According to r2SCAN, LiCa2AgBr6 (R3) (+4.5% uniaxial strain along [1-100], other dimensions held) (remark: without LO-TO splitting) has a highest Γ-point phonon frequency of 213 cm^-1.
At the r2SCAN level, LaScCu2O4 (P-3m1) shows a frequency of the lowest Γ-point optical mode (negative values denote imaginary frequencies) of 36.57 cm^-1, a direction-averaged optical dielectric constant of 5.148, a static refractive index n(0) averaged over directions of 2.269 and a Δn (ne − no) of -0.143.
At the MACE-MPA-0 (machine-learned potential) level, Sc3As2S (P-3m1, no. 164) shows a formation energy from the elements of -1.6 eV atom⁻¹.
According to PBEsol, anatase TiO2 (I41/amd) (-1.6% biaxial strain in the (001) plane) has a strain energy of 5.111 meV atom⁻¹ and a half-trace of the in-plane stress tensor (compression negative) of -4.337 GPa.